Simulation summary

rev-vdW-DF2 gives the step in which adsorbed Rh(CH3)(CO)2 and adsorbed H react to give adsorbed Rh(CO)2 and adsorbed CH4 on Rh(111) a d(Rh–C) at the transition state for the bond being cleaved of 2.23 Å, a carbon-hydrogen distance in the activated complex (bond being formed) of 1.52 Å, a magnitude of the TS imaginary frequency with the slab atoms held fixed of 939 cm-1, a net charge on the adsorbate at the saddle point (Bader partitioning) of -0.06 e and a zero-point vibrational energy correction to the forward reaction barrier of -0.02 eV.